Zr2NiP2 [P63/mmc], r2SCAN structure | HSE06 + Boltzmann transport with a constant mean free path (remark: the same calculation in r2SCAN missed its lab check) | apparent carrier density from the size of the mean Hall coefficient at 295 K 0.385 ×10²² cm⁻³ | Hall mobility at 295 K per nm of mean free path 3.77 cm²/(V s)
CsCl-type LiAg [Pm3̄m], structure optimized with r2SCAN | LAK + Boltzmann transport with a constant mean free path (remark: the same calculation in r2SCAN missed its lab check) | apparent carrier density from the size of the mean Hall coefficient at 295 K 5.19 ×10²² cm⁻³ | Hall mobility at 295 K per nm of mean free path 1.26 cm²/(V s)
LiAuSn [P63/mmc], r2SCAN structure | r2SCAN with spin–orbit coupling + Boltzmann transport with a constant mean free path (remark: the same calculation in r2SCAN missed its lab check) | apparent carrier density from the size of the mean Hall coefficient at 295 K 3.03 ×10²² cm⁻³ | Hall mobility at 295 K per nm of mean free path 1.47 cm²/(V s)
B2 MgAu, structure optimized with r2SCAN | LAK + Boltzmann transport with a constant mean free path (remark: the same calculation in r2SCAN missed its lab check) | apparent carrier density from the size of the mean Hall coefficient at 295 K 16.1 ×10²² cm⁻³ | Hall mobility at 295 K per nm of mean free path 0.441 cm²/(V s)